DFT results

La2Pt8NiPd (P6/mmm), -2% biaxial strain in the (10-10) plane / PBEsol / volume per atom 17.4 Å3/atom
TaMo3S7Se (P3m1) / rVV10 / ΔH_f -0.96 eV atom⁻¹
Sb2InSn (Cmmm) / HSE06 / ΔH_f 0.02 eV atom⁻¹
Mg4Ta2Pd3Pt3 (P4/mmm) / rev-vdW-DF2 / volume per atom 15.8 Å3/atom